First-principles data

formula	symmetry	system	method	remark	result
SnAlTi6	P-6m2	(10-10) face	r²SCAN	-	surface formation energy 1.89 J m⁻²
orthorhombic perovskite NiSmO3	-	(121) face	r²SCAN	-	r2SCAN Ead(OH) -0.85 eV; r2SCAN Ead(OOH) 2.44 eV; r2SCAN adsorption energy difference (OH minus OOH) -3.29 eV
Ta2YN4	Cmcm	neutral nitrogen vacancy	r²SCAN	-	vacancy-induced change in total magnetic moment 0.00 Bohr magnetons
MoPt17O36	P-3m1	-	optB86b-vdW	the magnetic order is undecided	largest atomic magnetic moment 0.98 Bohr magnetons; μ0M 0.04 T
Ru2ZnO6	P42/mnm	-	r²SCAN	-	E_f -1.19 eV per atom
SnInAg2Y2	P3m1	-	r²SCAN+rVV10	-	net magnetization 0.00 μB/atom
Hf3ZrN	Cm	(001) surface	RPBE	-	RPBE adsorption energy of H -0.98 eV
SrMg4Ag2	P42/mnm	-	RPBE	-	E_ads of OH (RPBE) -1.98 eV; RPBE adsorption energy of Cl -2.68 eV; RPBE adsorption energy of Cl relative to that of OH -0.701 eV